At the r²SCAN level, ZnCdO2 (P4/mmm) (+3.6% uniaxial strain along [001]) shows a density of states within about 0.2 eV of the Fermi energy of 0.044 states/eV per atom, an energy relative to the unstrained structure of 6.010 meV atom⁻¹ and a uniaxial tensile stress (negative in compression) of 4.467 GPa.
According to HSE06+D3, 3R-MoSe2 (R3m) has a unit-cell edge length a of 3.266 Å, a cell parameter along the c axis of 19.62 Å, a density ρ of 6.980 g/cm3, a mean nearest-neighbour distance of 2.506 Å, a shortest bond length from Se to its first coordination sphere of 2.506 Å and a longest center-to-vertex distance in the Se coordination polyhedron of 2.506 Å. When it is measured, a = 3.292, c = 19.392 Å (3R). When MoSe2 (2H, P63/mmc) is measured, the density is 6.9 g/cm³.
According to r²SCAN, Ga5N3As2 (R3m) (-1% biaxial strain in the (10-10) plane) has an energy relative to the unstrained structure of 2.385 meV atom⁻¹ and a mean biaxial stress (tension positive) of -2.508 GPa.
At the HSE06 level, Na2ZnSiSe2S2 (C2) (remark: doubtful: it relaxed to a cell whose proportions differ from the given one's by over 8%) shows a theoretical VBM–CBM gap of 3.8 eV.